rhombohedral InZnAsTe (#160) was studied in PET-OMat-S (machine-learned potential), where its K0 equals 44 GPa.
Within r2SCAN, the monoclinic LaSrO₄ (010) surface (#8) (film thickness 6.1 Å) is found to have a DOS within ~0.2 eV of EF of 1.230 states/eV per atom.
Within optB88-vdW, monoclinic CuPdCa₃ (#11) is found to have an E_f of -0.47 eV atom⁻¹.
the tetragonal CoIrTa₄ (101) surface (#124) (film thickness 3.9 Å) was studied in PBEsol, where its DOS within ~0.2 eV of EF equals 1.196 states/eV per atom.
Ni_{Pd} in rhombohedral AgPdMgSr (#160) (1 in every 8 substituted) was studied in MACE-MPA-0 (machine-learned potential), where its substitution energy E_sub equals 1.35 eV.
Within HSE06, triclinic ordered MgPbTe₀.₇₅S₀.₂₅Se (#1) is found to have a volume of 26.5 Å³/atom.
Pb_{Al} (next to 3 Ag, 6 Al and 3 Cu) in rhombohedral Al₄CuAg₂ (#160) (1 in every 16 substituted) was studied in PBEsol, where its DOS within ~0.4 eV of EF equals 0.338 states/eV per atom.
Cu_{Pt} (site 2 of 4) in tetragonal SnPt₉Zr₂ (#123) (1 in every 18 substituted) was studied in PBEsol, where its substitution energy E_sub equals 1.11 eV.
Within HSE06, the monoclinic Al₂GaN₃ (010) surface (#9) (film thickness 14.1 Å) is found to have a γ_surf of 2.21 J/m².
Mo_{Sr} in monoclinic strontium dialuminate (#15) (1 in every 4 substituted) was studied in HSE06, where its lattice parameter a equals 13.02 angstrom, its length of lattice vector b equals 9.001 angstrom, its c equals 5.528 angstrom and its atomic volume change ΔΩ/Ω0 equals -1.460 %.
Within HSE06, the double perovskite La₂LiSbO₆ (010) surface (film thickness 8.6 Å) is found to have a γ_surf of 1.13 J/m².
Within r2SCAN, neutral V_{Ag} (site 2 of 2) in hexagonal Ag₆AuPd (#187) (periodic cell with 24 atoms) is found to have a DOS within ~0.4 eV of EF of 0.278 states/eV per atom.
Ba_{Ca} in rhombohedral Sc₄MgCaO₈ (#160) (1 in every 4 substituted) was studied in r²SCAN0, where its calculated largest eigenvalue gap in the neighborhood of the Fermi level equals 6.354 eV and its calculated highest occupied to lowest unoccupied eigenvalue gap equals 6.354 eV.
Neutral Pt_{Pd} in tetragonal Pd₂Pt₅Sc (#139) (32-atom supercell, referenced to the pure elements) was studied in r²SCAN+SOC (remark: doubtful: it includes the strain energy of another functional's geometry), where its formation energy E_f equals 0.05 eV.
Within r2SCAN, hexagonal RuZr₆TeSe (#174) is found to have a volume of 20.8 Å³/atom.
Within HISS, the orthorhombic Zn₆Cu₅Pd (010) surface (#65) (film thickness 5.7 Å) is found to have a calculated bandgap energy of 0.00 eV.
Within SOGGA, rhombohedral potassium hexafluoroplatinate(V) (#166) is found to have a DOS within ~0.2 eV of EF of 1.316 states/eV per atom.
Within PET-OMat-S (machine-learned potential), tetragonal ordered FePd₆Zn₀.₅Hg₀.₅ (#139) is found to have a Voigt–Reuss–Hill shear modulus of 46.00 GPa, a VRH Young's modulus of 124.8 GPa, a highest phonon frequency at q = 0 for the cell used in the calculation of 226.3 1/cm, a ΔE_mix vs. P4/mmm FePd₆Zn and P4/mmm FePd₆Hg of 6.186 meV/atom, an isotropic Poisson ratio (VRH) of 0.357 and a longitudinal wave speed cL in a polycrystal of 4.285 km s⁻¹.
Within PBEsol, the rhombohedral AuPd₃Sb₈ (0001) surface (#148) (film thickness 3.8 Å) is found to have a DOS within ~0.2 eV of EF of 0.427 states/eV per atom.
orthorhombic Ni₂PdPt₃Si₆ (#25) was studied in PBEsol, where its K0 equals 190 GPa.
Within PBEsol, orthorhombic ordered Hf₀.₆Ti₀.₄C (#71) is found to have a softest optical mode frequency at q = 0 (negative if unstable) of 133.3 1/cm.
Within HISS, the tetragonal europium hydride bromide (100) surface (#129) (film thickness 8.1 Å) is found to have an electron affinity (EA) of 1.36 eV.
Within optB88-vdW, La_{Y} (next to 6 Se) in cubic ordered YSe₀.₇₅S₀.₂₅ (#221) (1 in every 16 substituted) (remark: doubtful: the average over energy may be far from the value at the Fermi level itself, and can even change the other way) is found to have a DOS within ~0.4 eV of EF of 0.510 states/eV per atom.
orthorhombic Au₃AgPd₂Cr₂ (#69) was studied in PBEsol, where its DOS within ~0.4 eV of EF equals 0.652 states/eV per atom, its spin polarization near EF equals 78.83 %, its Voigt–Reuss–Hill shear modulus equals 54.82 GPa, its VRH Young's modulus equals 147.9 GPa, its highest phonon frequency at q = 0 for the cell used in the calculation equals 218.7 1/cm and its maximum local spin moment equals 3.608 μ_B.